First-principles data

r2SCAN run on pyrite-type PtBi2 in Pa-3 finished: density = 13.13 g/cm³, energy above competing phases = 11 meV/atom, cohesive energy = 3.68 eV/atom, states at Fermi level = 0.28 per eV per atom; vs experimental value: density = 13.526 g/cm³ (pyrite, 298 K)
r2SCAN run on hexagonal LiLuSn in P63mc, no. 186 finished: density = 7.63 g/cm³, energy above competing phases = -65 meV/atom, cohesive energy = 3.72 eV/atom, states at Fermi level = 0.19 per eV per atom
PBE run on cubic Cs2NiCl6 in Fm-3m, no. 225 finished: density = 3.11 g/cm³, energy above competing phases = -35 meV/atom, cohesive energy = 2.87 eV/atom
r2SCAN+rVV10 run on cryolite-type Na3ScCl6 finished: density = 2.37 g/cm³, energy above competing phases = -5 meV/atom, cohesive energy = 3.85 eV/atom
r2SCAN+U run on monoclinic Na4Fe5O10 in C2/m, no. 12 finished: density = 4.19 g/cm³, energy above competing phases = 27 meV/atom
r2SCAN+U+rVV10 run on rhombohedral MnNbCl6 in R-3, no. 148 finished: density = 3.25 g/cm³, energy above competing phases = 65 meV/atom
vdW-DF3-opt2 run on orthorhombic LuBiSe3 in Cmc21, no. 36 finished: density = 7.47 g/cm³, energy above competing phases = 57 meV/atom
r2SCAN run on ZrSb in P63/mmc finished: density = 6.92 g/cm³, cohesive energy = 4.91 eV/atom, states at Fermi level = 0.65 per eV per atom
r2SCAN run on Mn2FeSb2 in Pnma finished: density = 7.49 g/cm³, energy above competing phases = 120 meV/atom, cohesive energy = 3.31 eV/atom, states at Fermi level = 0.39 per eV per atom
r2SCAN run on monoclinic caesium chromate in P21/m, no. 11 finished: density = 3.73 g/cm³, energy above competing phases = 30 meV/atom, cohesive energy = 4.45 eV/atom; vs experimental value: Cs2CrO4 (phase not stated): density = 4.237 g/cm³ (orthorhombic)
r2SCAN run on monoclinic Lu4O5S in C2/c, no. 15 finished: density = 9.52 g/cm³, cohesive energy = 7.00 eV/atom
r2SCAN+U run on CrNbVO6 in Pc finished: density = 5.10 g/cm³, energy above competing phases = 5 meV/atom
r2SCAN+U run on Mn7O8(AsO4) in F-43m finished: density = 4.90 g/cm³, energy above competing phases = 53 meV/atom, states at Fermi level = 0.23 per eV per atom
r2SCAN run on monoclinic Nd2O2(O2) in C2/m, no. 12 finished: density = 6.69 g/cm³, energy above competing phases = -58 meV/atom
PBE run on cubic lead diiodide in Fd-3m, no. 227 finished: density = 5.26 g/cm³, energy above competing phases = -674 meV/atom, cohesive energy = 2.53 eV/atom; vs experimental value: PbI2 (2H, P-3m1): density = 6.16 g/cm³; PbI2 (P-3m1): cohesive energy = 1.97 eV per atom
r2SCAN run on orthorhombic NaSr2LaTe4 in Cmmm, no. 65 finished: density = 4.78 g/cm³, energy above competing phases = 32 meV/atom, cohesive energy = 4.03 eV/atom
r2SCAN run on AgBiO2 in C2/c, no spin finished: density = 7.58 g/cm³, cohesive energy = 3.51 eV/atom
PBE run on triclinic germanium oxide in P1, no. 1 finished: density = 2.32 g/cm³, energy above competing phases = 158 meV/atom, cohesive energy = 4.76 eV/atom; vs experimental value: GeO2 (phase not stated): density = 4.228 g/cm³ (given as specific gravity); GeO2 (tetragonal, P42/mnm): cohesive energy = 4.9919 eV per atom (0 K)
r2SCAN run on VZn in P4/mmm finished: density = 6.71 g/cm³, cohesive energy = 3.06 eV/atom, states at Fermi level = 0.44 per eV per atom
r2SCAN+rVV10 run on triclinic Rb2CuHgBr6 in P1, no. 1 finished: density = 4.75 g/cm³, energy above competing phases = 39 meV/atom, cohesive energy = 2.62 eV/atom
r2SCAN+rVV10 run on rhombohedral Mg2CrNbO6 in R3, no. 146 finished: density = 4.65 g/cm³, energy above competing phases = 49 meV/atom, cohesive energy = 5.99 eV/atom
r2SCAN run on orthorhombic Ba4Ir4CdTl in Pmmm, no. 47 finished: density = 10.07 g/cm³, cohesive energy = 4.20 eV/atom, states at Fermi level = 0.51 per eV per atom
r2SCAN run on hexagonal CsTaTe3 in P63mc, no. 186 finished: density = 6.19 g/cm³, cohesive energy = 3.84 eV/atom, states at Fermi level = 0.35 per eV per atom
r2SCAN run on AgMn(SeO3)2 in P21/c finished: density = 5.28 g/cm³, energy above competing phases = 37 meV/atom, cohesive energy = 3.86 eV/atom
r2SCAN run on monoclinic BeSnGeO4 in Cm, no. 8 finished: density = 4.77 g/cm³, energy above competing phases = 78 meV/atom, cohesive energy = 5.16 eV/atom
r2SCAN run on hexagonal YCuGe in P-6m2, no. 187 finished: density = 6.42 g/cm³, energy above competing phases = 42 meV/atom, cohesive energy = 4.69 eV/atom, states at Fermi level = 0.53 per eV per atom
r2SCAN run on tetragonal TlIn3Se4 in I422, no. 97 finished: density = 6.28 g/cm³, energy above competing phases = 58 meV/atom, cohesive energy = 3.04 eV/atom
r2SCAN run on orthorhombic ScMnNi4 in Cmmm, no. 65 finished: density = 7.06 g/cm³, energy above competing phases = 81 meV/atom, cohesive energy = 4.60 eV/atom, states at Fermi level = 0.56 per eV per atom
r2SCAN run on cubic calcium silicofluoride in Fm-3m, no. 225 finished: density = 2.48 g/cm³, cohesive energy = 5.27 eV/atom; vs experimental value: CaSiF6 (phase not stated): density = 2.66 g/cm³ (291 K)
r2SCAN+rVV10 run on rhombohedral Bi2Sn2TeCl5 in R-3m, no. 166 finished: density = 5.21 g/cm³, cohesive energy = 2.99 eV/atom, states at Fermi level = 0.011 per eV per atom
r2SCAN+U run on orthorhombic V7O8 in Amm2, no. 38 finished: density = 5.17 g/cm³
r2SCAN run on orthorhombic Cs2MnV2O6Br2 in Cmm2, no. 35 finished: density = 3.88 g/cm³, energy above competing phases = 13 meV/atom, cohesive energy = 4.90 eV/atom